Computed values

compound & space group & method & result & measured \\
\hline
Mg8Al15OsO32 & R-3m & r2SCAN meta-GGA & density 4.03 g/cm³; energy above competing phases 34 meV/atom; cohesive energy 6.09 eV/atom & - \\
Sc3SbS & C2/c & r2SCAN+rVV10 & density 4.43 g/cm³; energy above competing phases 121 meV/atom; cohesive energy 5.00 eV/atom; states at Fermi level 0.70 per eV per atom & - \\
ordered PbSe0.5S0.5 & R-3m & r2SCAN+rVV10 & density 7.89 g/cm³; energy above competing phases 5 meV/atom; cohesive energy 3.64 eV/atom & - \\
CaAcIn & P63/mmc & DFT (PBEsol) & density 6.33 g/cm³; energy above competing phases -41 meV/atom; states at Fermi level 0.16 per eV per atom & - \\
MoCoPt2 & P4/mmm & r2SCAN meta-GGA & density 15.86 g/cm³; energy above competing phases 203 meV/atom; cohesive energy 5.52 eV/atom; states at Fermi level 0.85 per eV per atom & - \\
ScPd6Sn & Fm-3m & r2SCAN meta-GGA & density 10.51 g/cm³; energy above competing phases 6 meV/atom; cohesive energy 4.67 eV/atom; states at Fermi level 0.32 per eV per atom & - \\
La2Pt3Si & Pmm2 & r2SCAN+rVV10 & density 11.17 g/cm³; energy above competing phases 45 meV/atom; cohesive energy 6.45 eV/atom; states at Fermi level 0.51 per eV per atom & - \\
SrC2O2N2 & R3c & r2SCAN meta-GGA & density 3.32 g/cm³; energy above competing phases -4 meV/atom; cohesive energy 5.98 eV/atom & - \\
Ti4Al2CN & P-3m1 & r2SCAN meta-GGA & density 4.19 g/cm³; energy above competing phases 4 meV/atom; cohesive energy 5.83 eV/atom; states at Fermi level 0.51 per eV per atom & Ti2AlC0.5N0.5 (alloy, hexagonal, P63/mmc): density = 4.2 g/cm³ (polycrystal, experimental density) \\
ordered Zr0.25Ti0.75 & P63/mmc & r2SCAN meta-GGA & density 5.17 g/cm³; energy above competing phases 45 meV/atom; cohesive energy 4.89 eV/atom; states at Fermi level 1.00 per eV per atom & - \\
YSc15In16S48 & P1 & HSE06+D3 & density 3.82 g/cm³; energy above competing phases 54 meV/atom & - \\
AgAlSnTe4 & I-4 & r2SCAN+rVV10 & density 5.50 g/cm³; energy above competing phases 8 meV/atom; cohesive energy 3.22 eV/atom & - \\
pyrite-type MgO2 & - & r2SCAN meta-GGA & density 3.31 g/cm³; energy above competing phases 121 meV/atom; cohesive energy 4.33 eV/atom & density = 3.3 g/cm³, cohesive energy = 303.6 kcal/mol (single crystal, atomization enthalpy at 298.15 K) \\
C15 CaPd2 & Fd-3m & r2SCAN meta-GGA & density 7.45 g/cm³; energy above competing phases -79 meV/atom; cohesive energy 4.14 eV/atom; states at Fermi level 0.55 per eV per atom & - \\
GeSeS & I212121 & r2SCAN+rVV10 & density 4.03 g/cm³; energy above competing phases 4 meV/atom; cohesive energy 3.63 eV/atom & GeSeS (β): density = 3.6 g/cm³ (after shock compression) \\
Ag6AuSn & Pmm2 & r2SCAN+rVV10 & density 11.32 g/cm³; energy above competing phases 13 meV/atom; cohesive energy 3.31 eV/atom; states at Fermi level 0.26 per eV per atom & - \\
Cu4GeP8 & I41/a & r2SCAN+rVV10 & density 4.49 g/cm³; energy above competing phases 13 meV/atom; cohesive energy 3.91 eV/atom & - \\
Be7Sn8GeAs16 & I-4 & r2SCANh & density 5.22 g/cm³ & - \\
AgAlGeTe4 & I-4 & r2SCAN meta-GGA & density 5.36 g/cm³; energy above competing phases -7 meV/atom; cohesive energy 3.05 eV/atom & - \\
CoSn23Ge8Te32 & Cm & r2SCAN+rVV10 & density 6.28 g/cm³; energy above competing phases 41 meV/atom; cohesive energy 3.27 eV/atom; states at Fermi level 0.09 per eV per atom & - \\
ordered Sn0.125Si0.875 & P-43m & r2SCAN+rVV10 & density 3.03 g/cm³; energy above competing phases 78 meV/atom; cohesive energy 4.57 eV/atom & - \\
In5Bi2Te & I4/mcm & r2SCAN+rVV10 & density 8.15 g/cm³; energy above competing phases 79 meV/atom; cohesive energy 2.65 eV/atom; states at Fermi level 0.48 per eV per atom & - \\
Ti2SiC & P63/mmc & r2SCAN meta-GGA & density 4.38 g/cm³; energy above competing phases 32 meV/atom; cohesive energy 6.27 eV/atom; states at Fermi level 0.35 per eV per atom & - \\
Ba2NbO(PO4)2F & P21 & r2SCAN meta-GGA & density 4.27 g/cm³; energy above competing phases -10 meV/atom; cohesive energy 5.97 eV/atom & - \\
La3Au4Al4 & Immm & r2SCAN meta-GGA & density 9.10 g/cm³; energy above competing phases 27 meV/atom; cohesive energy 4.41 eV/atom; states at Fermi level 0.66 per eV per atom & - \\
IrVO5 & C2/c & r2SCAN meta-GGA & density 5.85 g/cm³; energy above competing phases 65 meV/atom; cohesive energy 5.30 eV/atom; states at Fermi level 0.11 per eV per atom & - \\
K2PdS2 & Immm & r2SCAN meta-GGA & density 3.42 g/cm³; energy above competing phases -72 meV/atom; cohesive energy 3.42 eV/atom & - \\
LiSc2O3 & C2/m & r2SCAN meta-GGA & density 3.89 g/cm³; energy above competing phases 56 meV/atom; cohesive energy 6.21 eV/atom; states at Fermi level 0.33 per eV per atom & - \\
In2SbP & I-42d & r2SCAN+rVV10 & density 5.35 g/cm³; energy above competing phases 22 meV/atom; cohesive energy 3.16 eV/atom & - \\
beta-NaFeO2-type LiGaSe2 & - & r2SCAN meta-GGA & density 4.15 g/cm³; energy above competing phases -81 meV/atom; cohesive energy 3.42 eV/atom & density = 4.24 g/cm³ (single crystal, calculated from X-ray cell) \\
CaCu4P2 & R-3m & r2SCAN meta-GGA & density 5.74 g/cm³; energy above competing phases 38 meV/atom; cohesive energy 3.97 eV/atom; states at Fermi level 0.19 per eV per atom & - \\
Ba2Cu3 & Cmcm & r2SCAN meta-GGA & density 5.36 g/cm³; energy above competing phases 50 meV/atom; cohesive energy 3.13 eV/atom; states at Fermi level 0.62 per eV per atom & - \\